With DFT (r2SCAN), we obtain for CrB2O6 (P-1) a formation energy from the elements of -2.10 eV/atom.
With DFT (r2SCAN), we obtain for orthorhombic ordered In0.25Al0.75N (No. 31) a formation energy from the elements of -1.23 eV/atom.
With DFT (r2SCAN), we obtain for trigonal Li3Nb4O8 (No. 164) a formation energy from the elements of -2.58 eV/atom.
Calculations on hexagonal ordered Ta0.5Nb0.5V8N9 (No. 187) with DFT (r2SCAN) yield a formation energy from the elements of -1.34 eV/atom.
With DFT (r2SCAN), we obtain for monoclinic TlV3O8 (No. 11) a formation energy from the elements of -2.34 eV/atom.
With r2SCAN+U+rVV10, we obtain for Bi2W3O12 (P63) a formation energy from the elements of -1.95 eV/atom.
With DFT (r2SCAN), we obtain for Y4Al4O11 (P1) a formation energy from the elements of -3.46 eV/atom.
With DFT (r2SCAN), we obtain for hexagonal ScZr2TaPbC3 (No. 186) a formation energy from the elements of -0.85 eV/atom.
Calculations on trigonal Ba8ScHf3Ta4O24 (No. 156) with DFT (r2SCAN) yield a formation energy from the elements of -3.38 eV/atom.
With r2SCAN+U, we obtain for CuVO3 (R3c) a formation energy from the elements of -1.74 eV/atom.
Calculations on Na2Ba7Si2S7 (P21/m) with r2SCANh yield a formation energy from the elements of -1.90 eV/atom.
With DFT (r2SCAN), we obtain for CoMn3MoN5 (Cmc21) a formation energy from the elements of -0.45 eV/atom.
Calculations on BiAlCl4 (R3) with DFT (r2SCAN) yield a formation energy from the elements of -1.41 eV/atom.
With DFT (r2SCAN), we obtain for rhombohedral Y26Ni5Co9Si13I25 (No. 146) a formation energy from the elements of -1.14 eV/atom.
Calculations on KHf12B16Bi7 (Pm) with r2SCAN+rVV10 yield a formation energy from the elements of -0.77 eV/atom.
With DFT (r2SCAN), we obtain for orthorhombic PtZn2Al4 (No. 63) a formation energy from the elements of -0.34 eV/atom.
Calculations on tetragonal VO(AsO4) (No. 85) with r2SCAN+D4 yield a formation energy from the elements of -1.89 eV/atom.
Calculations on trigonal RbSc2HfTi2N6 (No. 164) with DFT (r2SCAN) yield a formation energy from the elements of -1.73 eV/atom.
With DFT (r2SCAN), we obtain for trigonal Zr2TiO6 (No. 150) a formation energy from the elements of -3.57 eV/atom.
With r2SCAN+rVV10, we obtain for monoclinic Rb5Ce2GdS8 (No. 8) a formation energy from the elements of -1.88 eV/atom.
With hybrid DFT (HSE06), we obtain for trigonal In2Al(BO3)3 (No. 165) a formation energy from the elements of -2.36 eV/atom.
With r2SCAN+rVV10, we obtain for monoclinic Zn8In8Sb8HTe8 (No. 8) a formation energy from the elements of -0.27 eV/atom.
With DFT (r2SCAN), we obtain for trigonal Bi2HgZr4N3 (No. 164) a formation energy from the elements of -1.22 eV/atom.
Calculations on tetragonal La2Rh2In (No. 127) with DFT (r2SCAN) yield a formation energy from the elements of -0.78 eV/atom.
With DFT (r2SCAN), we obtain for tetragonal MoAlSi (No. 107) a formation energy from the elements of -0.31 eV/atom.
With DFT (r2SCAN), we obtain for hexagonal PtIn (No. 191) a formation energy from the elements of -0.61 eV/atom.
With r2SCAN+rVV10, we obtain for monoclinic Co2GaSb (No. 4) a formation energy from the elements of 0.07 eV/atom.
Calculations on Na2Si2O5 (P21/c) with DFT (r2SCAN) yield a formation energy from the elements of -2.72 eV/atom. When Na2Si2O5 (P21/c) is measured, the formation enthalpy is -2473.6 kJ/mol, or -2.8486 eV/atom (monoclinic, 298 K).
Calculations on monoclinic RuTaO5 (No. 9) with hybrid DFT (HSE06) yield a formation energy from the elements of -1.84 eV/atom.
With r2SCAN+U+rVV10, we obtain for rhombohedral TlFe(CO3)(SeO3) (No. 146) a formation energy from the elements of -1.29 eV/atom.
With DFT (PBEsol), we obtain for cubic Ti6PdAu (No. 200) a formation energy from the elements of -0.38 eV/atom.
With DFT (r2SCAN), we obtain for triclinic Cs5InTa6F36 (No. 1) a formation energy from the elements of -3.47 eV/atom.